First-principles data

compound  space group  functional  result
Ti2V2SSe7  P3m1  rev-vdW-DF2  electronic density of states near the Fermi level (within about 0.4 eV) 0.485 states/eV per atom; spin polarisation near the Fermi level -15.39 %; maximum local spin moment 0.913 μ_B
SSeSi<sub>4</sub>Te<sub>2</sub>Zr<sub>4</sub>  Ama2, no. 40  DFT-PBEsol  electronic density of states near the Fermi level (within about 0.4 eV) 0.194 states/eV per atom; ΔE relative to the I4mm configuration 2.201 meV atom⁻¹
Hf2NbVN4  Cm  HSEsol  electronic density of states near the Fermi level (within about 0.4 eV) 0.176 states/eV per atom
ε-AuSn<sub>2</sub>  -  DFT-PBEsol  electronic density of states near the Fermi level (within about 0.4 eV) 0.352 states/eV per atom